Simulation summary

r²SCAN+rVV10 run on K3NpCl6 [P21/c, #14] finished: formation energy = -2.38 eV per atom
r²SCAN+rVV10 run on Li2CaRuCl8 [P-1, #2] finished: formation energy = -1.70 eV per atom
DFT (r2SCAN) run on Y3PtAg2 [P-3m1, #164] finished: formation energy = -0.66 eV per atom
r²SCAN+rVV10 run on NSe2Cl3 [P21/c, #14] finished: formation energy = -0.07 eV per atom
DFT (r2SCAN) run on Mn(BH4)2 [I41/acd, #142] finished: formation energy = -0.12 eV per atom
DFT (r2SCAN) run on Ba5Eu [Cmmm] finished: formation energy = 0.00 eV per atom
DFT (r2SCAN) run on LiPu2F8 [C2/m, #12] finished: formation energy = -3.86 eV per atom
r²SCAN+rVV10 run on VOF3 [Pm] finished: formation energy = -2.87 eV per atom
DFT (r2SCAN) run on CaMg2(PO4)2 [P-3] finished: formation energy = -2.92 eV per atom
DFT (r2SCAN) run on FeNiGa2 [P4/mmm] finished: formation energy = -0.20 eV per atom
DFT (r2SCAN) run on CaRh2Sn [P4/mmm, #123] finished: formation energy = -0.56 eV per atom
DFT (r2SCAN) run on CeRuIn5 [P4/mmm, #123] finished: formation energy = -0.42 eV per atom
DFT (r2SCAN) run on Y2Ga2Sn [Cmmm, #65] finished: formation energy = -0.73 eV per atom
DFT (r2SCAN) run on Y6PtSe4 [Cmcm, #63] finished: formation energy = -1.74 eV per atom
DFT (r2SCAN) run on PrRh2B2C [I4/mmm, #139] finished: formation energy = -0.65 eV per atom
DFT (r2SCAN) run on BaCu8Mg2V6O26 [Pm] finished: formation energy = -1.99 eV per atom